Calculations on ordered Sr2SnSb0.5P1.5 (space group Cm) with HSE06 yield a ρ of 4.547 g/cm3, a mean distance to the closest neighbouring atom of 2.818 Å, a lattice constant a of 20.75 Å, a lattice constant b of 4.137 Å, a c-axis lattice parameter of 6.831 Å and a β (conventional cell) of 89.95 °.
With PBEsol, we obtain for the (11-20) surface of CoPdGe2Si2 (space group R3m) (7.9 Å film) a mean density of states in a window of roughly ±0.2 eV centred on EF of 0.465 states/eV per atom.
With r2SCAN, we obtain for ordered InGa0.5Al0.5Se3 (space group C2/c) an E_f of -0.7 eV atom⁻¹.
Calculations on an Ir-on-Pt substitution (IrPt) in A15 Mo3Pt (dopant: Ir, 12.5%) with r2SCAN (remark: doubtful) yield a mean density of states in a window of roughly ±0.4 eV centred on EF of 0.999 states/eV per atom.
Calculations on Ge substituting for W in scheelite-type BaWO4 (space group I41/a) (25% Ge) with LAK yield a net spin magnetization integrated over the cell of 2 μ_B and a maximum local spin moment of 0.570 μ_B.
Calculations on the La3RhIn3Sn2 (10-10) surface (space group P-62m) (13.3 Å thick film) with r2SCAN yield a surface energy σ of 0.8 J/m^2.
With HSE06, we obtain for the (110) surface of Nb2MoNi (space group P4/mmm) (6.8 Å film) a mean density of states in a window of roughly ±0.2 eV centred on EF of 0.707 states/eV per atom.
Calculations on CuAgAu2In2Al2Te8 (space group C2) with PBEsol yield a mean atomic volume of 30 Å³/atom.
Calculations on the (110) surface of MnCoPtAl (space group F-43m) (6.3 Å film) with LDA (VWN) (remark: doubtful: it includes the strain energy of another functional's geometry) yield a surface energy σ of 2.3 J/m^2.
Calculations on the neutral Ge vacancy (VGe) (site 1 of 2) in Y6Ge3Se2Te (space group C2/m) (36-atom supercell) with r2SCAN yield a mean radial displacement of the defect's first coordination shell (positive outward) of 0.057 Å and a maximum atomic displacement in the host lattice of 0.113 Å.
With r2SCAN, we obtain for a neutral H interstitial (H_i) in Mg2MnPd3 (space group P-3m1) (36-atom supercell) (remark: not the ground state) a mean density of states in a window of roughly ±0.4 eV centred on EF of 0.383 states/eV per atom, a spin polarization near the Fermi level of -17.73 %, a net spin magnetization integrated over the cell of 26.98 μ_B and a maximum local spin moment of 4.135 μ_B.
With r²SCAN+D3(BJ)-ATM, we obtain for CaMgLa2 (space group P4/mmm) an E_f of 0.0 eV atom⁻¹.
Calculations on Pb4CdS5 (space group Immm) with PBEsol yield an incompressibility of 62 GPa.
Calculations on the Ti2NbGe6 (001) surface (space group C222) (6.7 Å thick film) with HSE06 yield a mean density of states in a window of roughly ±0.2 eV centred on EF of 0.645 states/eV per atom.
Calculations on the (110) surface of Ru (space group Fm-3m) (8.0 Å film) with AM05 (remark: doubtful: it includes the strain energy of another functional's geometry) yield a surface energy σ of 3.3 J/m^2.
With optPBE-vdW, we obtain for the TiIrZn2 (110) surface (space group F-43m) (12.9 Å thick film) (remark: doubtful: the cells may differ in a second way, such as a distortion that only some of them made, so their differences needn't come from the stated change) a mean density of states in a window of roughly ±0.2 eV centred on EF of 0.674 states/eV per atom.
With vdW-DF-cx, we obtain for the La3AuAg3 (100) surface (space group Imm2) (7.4 Å thick film) a work function of 2.5 eV.
Calculations on the scandium(III) telluride (0001) surface (space group R-3c) (13.2 Å thick film) with HISS+SOC yield a conduction band minimum below the vacuum level of 5.0 eV.
With PBEsol, we obtain for Zr3Ni4Ge2Si2 (space group Immm) a mean atomic volume of 14 Å³/atom.
Calculations on the (100) surface of Ba2Sr3Pd (space group Immm) (4.4 Å film) with PET-OMAD-S (machine-learned potential) yield a surface energy σ of 0.4 J/m^2.
With PBEsol, we obtain for ordered Ta0.75Nb0.25NO (space group Cm) a mean atomic volume of 13 Å³/atom.
Calculations on a Pb-on-Mo substitution (PbMo) (next to 8 Mo) in ordered W0.375Mo0.625 (space group Im-3m) (1/20 substitution) with r²SCAN+rVV10 yield a mean density of states in a window of roughly ±0.4 eV centred on EF of 0.488 states/eV per atom.
With PBEsol, we obtain for the ScTi2Fe3 (110) surface (space group P4/mmm) (12.5 Å thick film) a mean density of states in a window of roughly ±0.2 eV centred on EF of 0.902 states/eV per atom, a spin polarization near the Fermi level of -32.85 % and a maximum local spin moment of 1.555 μ_B.
Calculations on a 2D sheet of RhGaSe3 (space group P21/m) (3-layer slab) with r²SCAN+D3(BJ) yield a conduction band minimum below the vacuum level of 4.7 eV.
Calculations on Ta2Mo2Si2BC5 (space group Cm) (close pair) with HSE12s yield a mean density of states in a window of roughly ±0.4 eV centred on EF of 0.369 states/eV per atom.
Calculations on ordered AlAs0.5Sb0.5 (space group R-3m) with PBEsol yield an elastic constant C13 of 54.02 GPa, an elastic constant C33 of 127.7 GPa, an elastic constant C44 of 34.46 GPa, a Hill-averaged Poisson ratio of 0.320, a speed of sound (longitudinal, polycrystalline) of 4.837 km s⁻¹ and a transverse acoustic velocity vT in polycrystalline form of 2.489 km s⁻¹.
Calculations on a 2D sheet of AlSCl (space group P3m1) (2-layer slab) with vdW-DF-C09 (remark: doubtful) yield a conduction band minimum below the vacuum level of 5.5 eV.
With PBEsol, we obtain for La2Rh (space group R-3m) (remark: doubtful: it relaxed to a cell whose proportions differ from the given one's by over 8%; without LO-TO splitting) an ω_max(Γ) of 134 cm⁻¹.
Calculations on MgCuO2 (space group P4/mmm) with WC (remark: doubtful: it includes the strain energy of another functional's geometry) yield a mixing energy relative to MgO and CuO in the Fm-3m structure of -32.23 meV/atom.
With r²SCAN-L, we obtain for a neutral Li interstitial (Li_i) in Zr3GeO8 (space group I-42m) (24-atom supercell) a computed widest DOS gap near the Fermi level EF of 3.876 eV and a computed HOMO-LUMO gap of 0.040 eV.
With r²SCAN-L, we obtain for a Nb-on-Al substitution (NbAl) (6-fold site) in Pt2Al3 (space group P-3m1) (1/18 substitution) (remark: doubtful: it includes the strain energy of another functional's geometry) a ΔE_sub of 2.4 eV.
With AM05, we obtain for Co2Ni (space group I4/mmm) a net spin moment of 1.3 μB/atom.